DFT results

Formula; Space group; System; Functional; Remark; Surface energy [J/m2]
WMgCa2N4; Pmn21, #31; (010) facet, 12.8 Å film; SCAN; doubtful: it includes the strain energy of another functional's geometry; 1.01
YAsSe; Pnma, #62; (010) facet, 5.8 Å film; DFT (r2SCAN); -; 1.37
NiRuSrO6; P312, #149; (11-20) facet, 5.0 Å film; LDA+SOC; doubtful: it includes the strain energy of another functional's geometry; 0.99
Cu3Ag2Co2; C2/m, #12; (100) facet, 8.5 Å film; MACE-MPA-0 (machine-learned potential); -; 1.80
TaTiScO6; P42nm, #102; (100) facet, 4.7 Å film; DFT (PBEsol); -; 0.97
BaIrSbO6; P312; (11-20) surface, 8.0 Å film; DFT (PBEsol); -; 0.85
Cr2MoW3; P4/mmm, #123; (110) facet, 8.6 Å film; MACE-MPA-0 (machine-learned potential); -; 2.98
Ga2InPtLa; P4/nmm, #129; (100) facet, 8.8 Å film; DFT (PBEsol); -; 1.12
HgPb2S3; C2/m, #12; (100) facet, 12.0 Å film; DFT (r2SCAN); -; 0.29
PuK2Cl6; C2/m, #12; (001) facet, 12.0 Å film; hybrid DFT (HSE06); doubtful: it includes the strain energy of another functional's geometry; 0.08
WZn2MgN4; I-42m, #121; (100) facet, 4.7 Å film; N12; doubtful: it includes the strain energy of another functional's geometry; 2.04
NiNbB2; Pnma, #62; (001) facet, 8.1 Å film; r2SCAN+rVV10; -; 3.42
Ca8Sr4Ba; C2/m, #12; (001) facet, 16.4 Å film; hybrid DFT (HSE06); doubtful: it includes the strain energy of another functional's geometry; 0.45
orthorhombic NiGe; Pnma; (010) surface, 3.4 Å film; DFT (r2SCAN); -; 1.34
NbTa2P3; R32, #155; (10-10) facet, 6.6 Å film; DFT (PBEsol); -; 2.74
In5P2As3; I-4m2, #119; (100) facet, 8.5 Å film; DFT (PBEsol); -; 0.59